Calculated properties

C4H6AuClN2 (P-1)
functional: r²SCAN+rVV10
electrons per atom (filled shells, Au 5d): 9.5
band centre from the valence band top (filled shells, Au 5d): -2.48 eV
electrons per atom (filled shells, C 2p): 2.8
band centre from the valence band top (filled shells, C 2p): -5.97 eV
electrons per atom (filled shells, N 2p): 3.3
band centre from the valence band top (filled shells, N 2p): -6.24 eV